First-principles data

Formula & Space group & Case & Theory & Result \\
\hline
Zn3HgCd2Te6 & #156 & P3m1 configuration, 30% heteroatomic pairs & DFT-PBEsol & energy of formation -0.32 eV/atom \\
SnGe7O8 & Cm & - & PBE0@PBE & calculated smallest direct gap 2.838 eV \\